DFT results

Q: What does scalar-relativistic r2SCAN give for an isolated neutral Ne–Ne atom pair (lowest electronic state found, spin-unrestricted) (remark: spin-contaminated, so the true ground state's may differ)?
A: The excess of α over β electrons at an interatomic distance of 0.125 Å is 0.00.

Q: What does optB88-vdW//rev-vdW-DF2 give for AlH on Al-terminated θ-CuAl2(001) (remark: the same calculation in rev-vdW-DF2 missed its lab check)?
A: The energy of formation from Al(s) and H2(g) is -0.14 eV.

Q: What does DFT (r2SCAN) give for Al on Hf's site next to Si on Hf's site in monoclinic HfO2 (P21/c) (charge -1, C1 symmetry, atom: the defect's Si, with 4 O as neighbours)?
A: The Einstein frequency along the stiffest axis (all other atoms fixed) is 663 1/cm, the Einstein-oscillator wavenumber ν̃_E for one atom vibrating along its second-stiffest axis in an otherwise rigid lattice is 629 1/cm and the lowest vibrational wavenumber from the single-atom partial Hessian (all other atoms frozen) is 528 1/cm.

Q: What does r2SCAN+rVV10 give for perovskite-type SrHfO3 with 2 Ta on the Hf sublattice and 1 vacancy on the Sr sublattice per 8 formula units (lowest arrangement found, stress-free, space group P1) (remark: not checked against measurements)?
A: The maximum O displacement from the ideal position is 0.45 Å.

Q: What does scalar-relativistic LDA give for a pair of neutral Al and Ca atoms in vacuum (lowest electronic state found, relative to the separate atoms) (remark: not checked against measurements)?
A: The interaction energy at a separation of 0.15 Å is 9304.5 eV, the interaction energy at a separation of 0.2 Å is 5343.1 eV, the interaction energy at a separation of 0.25 Å is 3355.8 eV, the interaction energy at a separation of 0.3 Å is 2278.9 eV, the interaction energy at a separation of 0.35 Å is 1642.9 eV and the interaction energy at a separation of 0.4 Å is 1175.6 eV.

Q: What does transition-state theory on rev-vdW-DF2//r2SCAN+rVV10 give for bis(ethylcyclopentadienyl)ruthenium adsorbed on a full inhibitor layer of benzotriazole (bound by benzotriazole → C6H4N3* + ½ H2; 5.0 per nm²) on clean (100) surface of TiN (1.78 nm² cell, gas at 10 Pa) (remark: not checked against measurements; with estimated vibrations)?
A: The log10(θ) at adsorption-desorption equilibrium for the intact molecule, 250 °C, reactions ignored is -9.2.

Task: estimate the ωB97X-D3(BJ) result for gaseous Hf(SH) (name: (sulfanyl)hafnium) (remark: the neutral has a lower form).
Answer: Hirshfeld charge of the hafnium atom 0.18 e, SH group Hirshfeld charge -0.18 e, spin population (Hirshfeld) of the hafnium atom 0.98 and Hirshfeld spin population on the sulfanyl ligand 0.02

Q: What does transition-state theory on rev-vdW-DF2//r2SCAN+rVV10 (no better than guessing on published processes) give for the initial uptake of HfCl4 after the inhibitor butanoic acid (100 Pa; a full layer wherever it stays) on uncovered W(110) vs. NH2/NH-terminated amorphous Si3N4 (4.3 and 4.3 per nm² respectively) (precursor at 10 Pa) (remark: this method missed its lab check on sticking probabilities; first steps on ideal surfaces, not a film's selectivity; one patch of a glass that a learned potential made; the limits are for a further step that takes 1 s or no time; the slab has a lower form; this approach missed its lab check on selectivity; uptake on Si3N4 is rough; uptake on W(110) is rough)?
A: The lower limit of log10 of the uptake-rate ratio W(110)/Si3N4 at 150 °C is 0.4, the lower limit of log10 of the uptake-rate ratio W(110)/Si3N4 at 250 °C is -2.0, the lower limit of log10 of the uptake-rate ratio W(110)/Si3N4 at 350 °C is -3.6, the upper limit of log10 of the uptake rate on W(110) over that on Si3N4 at 150 °C is 10.6, the upper limit of log10 of the uptake rate on W(110) over that on Si3N4 at 250 °C is 8.9 and the upper limit of log10 of the uptake rate on W(110) over that on Si3N4 at 350 °C is 7.7.

Task: estimate the optB88-vdW//PBE0-D3(BJ) result for the gas-phase reaction SiCl3OCH(CH2N(CH3)2)(CH3) → CH3N(CH2)CH3 + SiCl3OCHCH3 (remark: not checked against measurements).
Answer: heat of reaction, ΔH, at 298 K 314.5 kJ/mol

Q: What does transition-state theory with Eckart tunneling on ωB97M-V//ωB97X-D3(BJ) give for the gas-phase abstraction Zn(C2H5)2 + OH → Zn(CH3CH)(C2H5) + H2O (remark: in ωB97M-V at 300 °C it's limited by collisions, so only an upper bound; overstated, as the saddle lies below the reactants)?
A: The base-10 logarithm of the high-pressure-limit probability of reaction per collision at 100 °C is 0.0, the base-10 logarithm of the high-pressure-limit probability of reaction per collision at 200 °C is 0.0, the base-10 logarithm of the high-pressure-limit probability of reaction per collision at 300 °C is -0.1 and the base-10 logarithm of the high-pressure-limit probability of reaction per collision at 400 °C is -0.2.

Task: estimate the DFT-PBEsol result for monoclinic P21/c Hf0.5Zr0.5O2 co-doped with Al (12.5%) and W (6.25%) on the cation sublattice (stress-free, one quasi-random Hf13Zr13Al4W2O64 cell) (remark: not checked against measurements).
Answer: smallest of the three pseudocubic lattice parameters 5.068 Å, pseudocubic lattice parameter bpc, with apc ≤ bpc ≤ cpc 5.103 Å and longest pseudocubic axis 5.295 Å

Task: estimate the rev-vdW-DF2//r2SCAN+rVV10 result for the reaction N(g) → N(surface) on initially clean Ni(100) after adsorption of 4.2 N atoms per nm² (0.96 nm² cell) (remark: r2SCAN+rVV10 missed its lab check; its electronic state is in doubt).
Answer: coverage-averaged reaction energy, 0 → this coverage -6.27 eV

Task: estimate the DFT (r2SCAN) result for P substituting for Al at the Σ3 (112)[1-10] symmetric tilt grain boundary in CsCl-type IrAl (one solute atom per 0.88 nm²) (remark: not checked against measurements).
Answer: effect of solute on work of separation, per solute atom, Rice-Wang (positive = cohesion-enhancing, negative = embrittling), ground-state solute site on either fracture surface -2.46 eV, ΔW_sep (solute at its lowest-energy fracture-surface site) -0.45 J m-2 and ΔE_seg,surf vs substitutional site in bulk IrAl, most stable site on either fracture surface, negative if bound -3.65 eV

Q: What does transition-state theory on PBEsol with r2SCAN+rVV10's prefactor give for a single Ti adatom at a close-packed step of Cu(100) (remark: the same calculation in r2SCAN+rVV10 missed its lab check on barriers)?
A: The edge-diffusion jump rate per path along the base of the step at 25 °C is 1.4e+07 s⁻¹, the edge-diffusion jump rate per path along the base of the step at 100 °C is 1.6e+08 s⁻¹, the edge-diffusion jump rate per path along the base of the step at 250 °C is 2.6e+09 s⁻¹ and the edge-diffusion jump rate per path along the base of the step at 400 °C is 1.2e+10 s⁻¹.

Task: estimate the r2SCAN+rVV10 result for a rutile TiO2 supercell (16 formula units) with 1 Sc and 1 Ta substituting for Ti atoms (lowest arrangement found, stress-free, space group Fmm2, the ideal rutile cell's axes a ≤ b) (remark: not checked against measurements; functionals disagree on how polar it is; its symmetry isn't settled; undoped rutile TiO2 comes out much too soft; includes local shifts around the defects).
Answer: mean polar displacement Δ_Ti along a 0.000 Å, b component of the average Ti polar displacement 0.000 Å and c component of the average Ti polar displacement 0.018 Å

Q: What does r2SCAN+rVV10 give for polar orthorhombic (Pca21) HfO2 with Gd on 6.25% of the cation sites and Ta on 6.25% of the cation sites (stress-free, one quasi-random Hf28Gd2Ta2O64 cell)?
A: The effective coordination number of gadolinium is 6.8, the mean bond length around Gd is 2.285 Å, the effective coordination number of hafnium is 6.7, the mean bond length around Hf is 2.132 Å, the effective coordination number of tantalum is 6.6 and the mean bond length around Ta is 2.045 Å.